Computed values

hydroxylated α-Al2O3(0001) surface with 15.3 bridging OH groups per nm², band of the bend of OH bonded to two Al (the 3rd highest in wavenumber of 3 such; 4 modes per cell) at the reacting site after the step O-H* + (O)2HfCl2* → (O)3HfCl* + HCl (earlier: HfCl4 binds at O-H and loses Cl as HCl, then the grafted group loses Cl as HCl to another O-H), supercell cross-section 1.4 nm²
functional: rev-vdW-DF2
remark: such values missed their lab check in r2SCAN+rVV10; the product may have lower forms; less sure, as it couples to atoms that were held
intensity-weighted centroid of the harmonic frequencies: 751 cm^-1

ruthenium dioxide [P4_2/mnm], B in an interstitial position, lowest-energy site, B coordinated by 4 O
functional: r2SCAN meta-GGA
remark: run without spin, though r2SCAN would give the crystal moments
QTAIM atomic charge q(B): 2.40 e
volume of the B atom's Bader basin: 1.2 Å^3

decomposition Al(CH3)2ClI* → Al(CH3)ClI* + CH3* on CuAl(001) in its η2 phase (Al/Cu-terminated, axes b < c < a)
functional: rev-vdW-DF2
remark: this method missed its lab check
activation energy from the adsorbed reactant: 0.91 eV

NaTaO3 perovskite, (110) film at +2% biaxial strain, space group Pna21, pseudocubic axes a ≤ b
functional: GGA-PBEsol
remark: not checked against measurements; functionals disagree on how polar it is
average polar displacement of Ta along a: 0.000 Å
mean polar displacement Δ_Ta along b: 0.000 Å
average Ta polar off-centering along c: 0.069 Å

OH-terminated 4H-SiC(0001) (one OH per surface Si atom), F atom (in F5W; bonded to W; accepting an H bond from O; one of 4 alike) of the adsorbed product of the step O-H* + WF6 → O-WF5* + HF, adsorbate coverage of 1.02 per nm²
functional: r2SCAN ΔSCF on r2SCAN+rVV10 geometries
remark: not checked against measurements; an idealized termination; the product may have lower forms; less sure, as electrons probably drifted into a level that the hole pulls down
F 1s binding energy shift relative to F bonded to W in gas-phase WF6: -2.53 eV
final-state component ΔE_final of the F 1s shift from F bonded to W in WF6 gas: -1.41 eV

Na2Si2O5 in non-crystalline form, one N2 molecule, at one cell's bottleneck, in a ring of 4 Na, 3 Si and 7 O atoms, centred 1.28 Å from the nearest atom of the undisturbed glass, closest contact N to Na 2.48 Å, at the transition state
functional: r2SCAN+rVV10
remark: a learned potential made the glass; bonds of the glass change; a lower path may be missing
sum of the net Bader charges of the molecule's atoms: -0.07 e
molecular bond length d: 1.113 Å
displacement of the most displaced atom of the amorphous host: 2.18 Å
strain energy of the glass network: 1.18 eV

germanium-I, B-vacancy complex, M_tot = 1 μ_B at q = 0, M_tot = 0 μ_B at q = -1
functional: HISS
remark: the spin is unsure; a lower electronic state was found; the pair isn't bound at some charges; such values missed their lab check
E(q = 0, R_eq of q = -1) − E(q = 0, R_eq of q = 0): 0.20 eV
Huang–Rhys factor S for relaxation in charge state 0 from the geometry of charge state -1: 17
effective harmonic phonon energy of the q = 0 potential energy curve in the 0/-1 configuration coordinate diagram: 12 meV
E(q = -1, R_eq of q = 0) − E(q = -1, R_eq of q = -1): 0.22 eV
Huang–Rhys factor S for relaxation in charge state -1 from the geometry of charge state 0: 17
effective harmonic phonon energy of the q = -1 potential energy curve in the 0/-1 configuration coordinate diagram: 13 meV

hydrogen-terminated Si0.5Ge0.5 (100)-(2×1) with singly capped dimer atoms, modified by adding 4.9 × 10¹⁴ cm⁻² of HF, recoil ejection of GeH2SiF3 from the surface, outward momentum normal to the surface imparted to the entire GeH2SiF3 moiety, attached via 1 Ge–Si bond with its Ge lying 1.66 Å beneath the topmost atom, 1.22 nm² simulation cell, 0 K
functional: HSE06 on r2SCAN geometries
remark: not checked against measurements
energy cost of removing a neutral GeH2SiF3 group with both fragment and surface held rigid: 2.74 eV